DFT-LDA predicts that PbCd2ZnSe4 [Pm] (remark: doubtful: it includes the strain energy of another functional's geometry) has a heat of formation of -0.42 eV/atom.
r2SCAN+D3(BJ)-ATM predicts that AgAl3As2Se2 [P-4m2] has a heat of formation of -0.65 eV/atom.
RPA@r2SCAN gives the Ti-Mn compound Ti3Mn [No. 71] a heat of formation of -0.12 eV/atom.
GAM predicts that BaRaSe2 [P4/mmm] (1 + 1 superlattice) has a heat of formation of -1.70 eV/atom.
GGA-PBEsol gives ordered In0.2Ga0.6Al0.2P [No. 8] a heat of formation of -0.39 eV/atom.
optB86b-vdW predicts that SrMgZn2HF7 [No. 38] (remark: doubtful: it includes the strain energy of another functional's geometry) has a heat of formation of -2.72 eV/atom.
N12 gives BeZnSi2As4 [No. 82] a heat of formation of -0.15 eV/atom.
optB88-vdW predicts that BaLaCd2Zn2 [P-3m1] has a heat of formation of -0.37 eV/atom.
PBEsol+D3 predicts that CuSiAsS [No. 160] (remark: doubtful: it includes the strain energy of another functional's geometry) has a heat of formation of -0.33 eV/atom.
GGA-PBEsol predicts that the tungsten vanadium nitride W3VN4 [No. 156] has a heat of formation of -0.41 eV/atom.
r2SCAN+rVV10 predicts that PbSi6C2Ge5 [No. 160] has a heat of formation of 0.32 eV/atom.
r2SCAN+D3(BJ)+SOC predicts that ordered Cd0.5Hg0.25Zn0.25Te0.25Se0.5S0.25 [No. 6] has a heat of formation of -0.59 eV/atom.
GGA-PBEsol gives the Ca-Zn-Al compound Ca4ZnAl [No. 123] a heat of formation of -0.15 eV/atom.
HSE gives the strontium palladium copper arsenide Sr2PdCuAs2 [No. 187] a heat of formation of -1.03 eV/atom.
GGA-PBEsol gives the rubidium sodium rhodium hydride Rb2NaRhH6 [No. 164] a heat of formation of -0.36 eV/atom.
r²SCAN predicts that Ti4C2GeAl [P-6m2] has a heat of formation of -0.88 eV/atom.
r2SCAN+rVV10 predicts that TaWSe2Te2 [P3m1] has a heat of formation of -0.47 eV/atom.
AM05 gives Cu2HgPbSe2Te2 [No. 42] (remark: doubtful: it includes the strain energy of another functional's geometry) a heat of formation of -0.13 eV/atom.
HSE gives the Ru-Cu compound RuCu3 [No. 65] a heat of formation of 0.16 eV/atom.
vdW-DF3-opt2 gives ordered YSc0.5Al0.5N2 [No. 47] a heat of formation of -1.61 eV/atom.
AM05 gives Rb2HfBrI5 [No. 107] (remark: doubtful: it includes the strain energy of another functional's geometry) a heat of formation of -1.34 eV/atom.
SCAN gives Sc2Ga [I4/mmm] a heat of formation of -0.48 eV/atom.
GGA-PBEsol gives Ga3Al2N2As3 [No. 119] a heat of formation of -0.31 eV/atom.
GGA-PBEsol predicts that the Sr-La compound SrLa [No. 129] has a heat of formation of 0.07 eV/atom.
PET-OMAD-S (machine-learned potential) predicts that ordered Rb0.5K0.5CdAs [No. 164] has a heat of formation of -0.38 eV/atom.
HSE predicts that the potassium magnesium cadmium arsenide KMg2Cd2As3 [No. 166] (remark: doubtful: it includes the strain energy of another functional's geometry) has a heat of formation of -0.56 eV/atom.
MS-PBEl gives the titanium aluminum phosphide Ti6Al2P [No. 189] a heat of formation of -0.57 eV/atom.
r²SCAN gives WMoSn [I4/mmm] a heat of formation of 0.04 eV/atom.
GGA-PBEsol predicts that Hg5S4Te [R3m] has a heat of formation of -0.16 eV/atom.
TPSS predicts that the sodium thallium niobium selenide NaTl2NbSe4 [No. 121] has a heat of formation of -0.73 eV/atom.
PET-OMAD-S (machine-learned potential) predicts that Mo6IrPt [Pm-3] has a heat of formation of -0.10 eV/atom.
MS1 predicts that Cu2SiTe3 [Imm2] (remark: doubtful: it includes the strain energy of another functional's geometry) has a heat of formation of -0.05 eV/atom.